Computed values

* N on O's site in amorphous InGaZnO4 of low density (5.24 g/cm³), at an O site originally bonded to Ga at 1.86 Å, Ga at 1.88 Å, Zn at 2.04 Å: HSE06 (relaxed in HSE06) (remark: a learned potential made the glass; not checked against measurements, and a related check on crystals missed; one site in one model) effective correlation energy U 0.60 eV